Within r2SCAN, Mn3Ir5 in No. 65 is found to have a magnetic moment of 0.26 μB per atom. Within r2SCAN, Mn2Pt5Ga in Pbam is found to have a magnetic moment of 0.00 μB per atom. Within PBEsol, NaGaP in No. 12 is found to have a volume of 21.2 Å³ per atom. Within r2SCAN, ScB3O6(10-1) surface in No. 5 is found to have a surface energy of 0.79 J/m². Within r2SCAN, MgNi2Sn in No. 225 is found to have a bulk modulus of 129 GPa. PaAg2(11-22) surface in No. 191 was studied in r²SCAN+rVV10, where its surface energy equals 1.72 J/m². Ba2TmNbO6 in Fm-3m was studied in r²SCAN+rVV10, where its formation energy equals -3.52 eV per atom. HgZn2Se3 in No. 9 was studied in r²SCAN+rVV10, where its formation energy equals -0.62 eV per atom. Within r2SCAN, dilute-limit Li incorporation in TaNb3C4 in No. 65 is found to have a heat of solution of Li of 0.50 eV, a heat of solution of Li at saturation of 0.72 eV and a change of volume by one atom of Li of -1.6 Å³. Within r2SCAN, MgAl2Ge2 in P-3m1 is found to have a calculated band gap of 0.00 eV. Within r2SCAN, La2MgO2Se2 in No. 137 is found to have a volume of 21.9 Å³ per atom. Ca3CuAg(10-1) surface in No. 11 was studied in r²SCAN+rVV10, where its work function equals 3.08 eV. MgSiSbP in No. 24 was studied in r2SCAN, where its electronic permittivity by r2SCAN equals 9.60. Within r2SCAN, CaSc2O(01-15) surface in No. 166 is found to have a work function of 3.14 eV. Within r2SCAN, Sr3AgSn12O16 in No. 1 is found to have a formation energy of -1.64 eV per atom. Within r²SCAN+U+rVV10, La4NiO8(001) surface in No. 65 (non-spin-polarized) (remark: may be polar) is found to have a surface energy of 1.35 J/m². The (013) surface of PaZrCo in Fddd (no spin) was studied in r2SCAN, where its work function equals 3.56 eV. Ni13In9 in C2/m was studied in PBEsol, where its density equals 9.49 g/cm³, its energy above competing phases equals 25 meV/atom and its states at Fermi level equals 0.54 per eV per atom. Within r2SCAN, CoNiSi4 in No. 166 is found to have a volume of 12.6 Å³ per atom. pyrite-type platinum diphosphide(110) surface in No. 205 was studied in r²SCAN+rVV10, where its surface energy equals 2.26 J/m². Nb6Si5(031) surface in No. 72 was studied in r2SCAN, where its work function equals 4.02 eV. Within r2SCAN, MgTa2Ru3 in No. 123 is found to have an elongation of the equilibrium shape of 1, a flatness of the equilibrium shape of 1.34, a share of the equilibrium shape on its main form of face of 26 %, a mean surface energy of the equilibrium shape of 2.40 J/m², a formation energy of a 5 nm particle of -0.179 eV per atom and a sphericity of the equilibrium shape of 0.93. RuAsTe in No. 14 was studied in r2SCAN, where its energy of the cheapest swap of two unlike atoms equals 0.60 eV. Within r²SCAN+rVV10, Na8SnSb4(111) surface in No. 227 is found to have a surface energy of 0.31 J/m². Within r2SCAN, α-SrGe(PO4)2 is found to have a bulk modulus of 86 GPa. LiNbO3-type zinc tin trioxide in No. 161 was studied in DD-r²SCANH with spin-orbit coupling, where its calculated band gap equals 4.19 eV. In experiments on it, the band gap is 3.4 eV. MgGeTeO6 in No. 149 was studied in r2SCAN, where its magnetic moment equals 0.00 μB per atom. Within r²SCANh, Al31BC16Se8S8 in No. 1 is found to have a calculated band gap with spin-orbit coupling of 2.32 eV, a density of 3.20 g/cm³ and an energy above competing phases of 29 meV/atom. Within r²SCAN+rVV10, cubic pyrochlore calcium pyrotantalate is found to have a formation energy of -3.36 eV per atom. Within r²SCAN+U, Ba3VO5 in No. 140 (remark: the magnetic order is undecided) is found to have a largest atomic moment of 0.71 μB, a magnetisation of 0.00 T and a lead of parallel spins over the best other order of 0.0 meV per magnetic atom. Within r²SCAN+rVV10, CuGeSbTe in No. 160 is found to have a volume of 26.8 Å³ per atom. Within r²SCAN+rVV10, Ca2AsI in R-3m is found to have a bulk modulus of 36 GPa.